Calculated properties

1. free-standing (100) slab of polar orthorhombic (Pca21) Hf0.5Zr0.5O2 with 6 cation layers, polar c axis, alternate Hf and Zr layers, 1 × 2 in-plane cell, bare surfaces, 2 Sm-for-Hf substitution and 1 O vacancy per 51 Å² cell, dopants in the next-to-outermost cation plane at the face that had the lower vacuum level before doping: r2SCAN+rVV10 (remark: not checked against measurements) mean Sm ECoN 5.9, mean distance from Sm to its bonded neighbours 2.300 angstrom, average atoms-in-molecules (AIM) charge on samarium 2.10 e, d_min(Sm–Sm) 3.61 angstrom, nearest oxygen vacancy–samarium distance 1.99 angstrom, average bond vector change in regions remote from the dopants 0.02 angstrom
2. unsupported 6-cation-layer slab model of the rutile (P42/mnm) TiO2 (110) surface, 2×1 lateral cell (38 Å²), no adsorbates, 2 substitutional Sm at Ti sites and 1 V_O, dopants in the subsurface cation layer: r2SCAN+rVV10 (remark: not checked against measurements) mean Sm ECoN 6.9, mean distance from Sm to its bonded neighbours 2.364 angstrom, average atoms-in-molecules (AIM) charge on samarium 2.15 e, d_min(Sm–Sm) 4.10 angstrom, nearest oxygen vacancy–samarium distance 1.00 angstrom, average bond vector change in regions remote from the dopants 0.04 angstrom